Calculated properties

defect chalcopyrite CdIn₂Te₄; an optimally tuned hybrid (PBE-based, with a spin-orbit correction); offset of the lowest direct gap above the band gap, calculated with the optimally tuned hybrid 0.00 eV
Ir₅V (Cmmm); r2SCAN meta-GGA; second-highest principal plasma energy divided by the highest 0.91; α_sol (flat surface) 26 %; T_vis (daylight, 200 nm thick film) 0.00 %; plasmonic quality factor −ε1/ε2 at 555 nm 0.33; reflectance (555 nm) 70 %; reflectivity difference ΔR between polarisations at λ = 555 nm 2 points
B₄Ga₃LaO₁₂ (R32), temperature: 300; PET-MAD, anharmonic (SCPH), on a structure that the potential relaxed and DFT didn't; lowest static phonon frequency in the supercell at 300 K (SCPH, machine-learned potential) 24 cm⁻¹; SCPH static frequency of the lowest cell-doubling phonon at 300 K with an MLIP 50 cm⁻¹; lowest static optical phonon frequency at Γ, if that mode is polar (SCPH, ML potential, 300 K) 24 cm⁻¹; anharmonicity score σ^A with quantum zero-point fluctuations at 300 K from SCPH using an MLIP 0.22; vibrational free energy F_vib at T = 300 K (SCPH, ML potential) 77.1 meV atom⁻¹; temperature above which the structure is dynamically stable by SCPH with a machine-learning interatomic potential 0.0 K
As₂LaLi₃ (P3̄m1); ensemble Monte Carlo (on r2SCAN's valleys corrected by HSE06); drop in electron drift velocity from its peak to its value at twice the peak field 22 %; maximum of the electron velocity–field curve 1.13 10⁷ cm/s; electric field to reach 90% of the maximum electron drift velocity 67 kV/cm; Monte Carlo electron mobility along the field 210 cm² V⁻¹ s⁻¹; field E_peak of maximum electron drift velocity 97 kV/cm; mean electron energy ⟨E⟩ (F = 100 kV/cm) 0.260 eV